Computed values

Q: What does r2SCAN molecular dynamics give for the recoil ejection of Ge from the surface of Ge(100)-(2×1):H with one H per dimer Ge atom (outward normal kick of 10.96 eV, Ge site with 4 Ge-Ge bonds to the surface, 2.72 Å down from the uppermost atom, 1.28 nm² surface cell at 0 K, one trajectory)?
A: The sphere-integrated magnetic moment on the Ge after 9.8 fs is 0.00 μB, the sphere-integrated magnetic moment on the Ge after 21.07 fs is 0.00 μB, the sphere-integrated magnetic moment on the Ge after 33.42 fs is 0.00 μB, the sphere-integrated magnetic moment on the Ge after 46.62 fs is 0.00 μB, the sphere-integrated magnetic moment on the Ge after 59.82 fs is 0.02 μB and the sphere-integrated magnetic moment on the Ge after 73.02 fs is 0.02 μB.